DFT (r2SCAN) run on KPrS2 (11-20) (R-3m, No. 166), 4.1 Å thick finished: electron affinity = 3.32 eV
mTASK run on Cr2Pd9Sc (P4/mmm, No. 123), neutral Pd monovacancy (site 3 of 4), 48 atoms/cell (remark: not the ground state; doubtful) finished: net spin moment of the cell = 30.11 μB
PET-OMat-S (machine-learned potential) run on HfNb2Si2 (P4/mbm, No. 127) finished: volume = 16.6 Å³ per atom
r²SCAN+D3(BJ)-ATM run on AgCN4H4 (P-1, No. 2), neutral H monovacancy (site 4 of 4), 40 atoms/cell (remark: doubtful: differences from other cells or methods may come from unequal k-meshes, smearings or other settings) finished: largest spin moment on one atom = 0.204 μB
hybrid DFT (HSE06) run on tin(IV) sulfide (I-42d, No. 122), Al on the Sn site, site fraction 1/10 (remark: doubtful: it includes the strain energy of another functional's geometry) finished: substitution energy = -0.09 eV
DFT (r2SCAN) run on Ni2PdPt (11-20) (R3m, No. 160), 6.7 Å thick finished: density of states within about 0.2 eV of the Fermi level = 0.874 states/eV per atom, spin polarisation near the Fermi level = -57.30 %, largest spin moment on one atom = 1.050 μB
WC run on coesite (silicon dioxide), Zn on the Si site (site 1 of 2), site fraction 1/8 (remark: doubtful: it includes the strain energy of another functional's geometry) finished: substitution energy = 9.01 eV
DFT (LDA) run on Ga3AlP2As2 (Cmm2), neutral P-on-Ga antisite (site 2 of 2), 32-atom cell finished: calculated gap between filled and empty levels = 0.205 eV
HSE06+D3(BJ) run on Pt5S3Se6Te (P3m1), neutral Se-on-S antisite (site 3 of 3), 45-atom cell, from the pure elements (remark: doubtful: it includes the strain energy of another functional's geometry) finished: formation energy = -0.06 eV
N12 run on Ge2Sn (I4_1/amd, No. 141) finished: density of states within about 0.4 eV of the Fermi level = 0.093 states/eV per atom
rVV10 run on At3Sb (R-3, No. 148) finished: bulk modulus = 17 GPa
r²SCAN+D4 run on Ga3In4Sb7 (Imm2, No. 44), neutral Ga monovacancy (site 2 of 3), 28 atoms/cell finished: calculated gap between filled and empty levels = 0.000 eV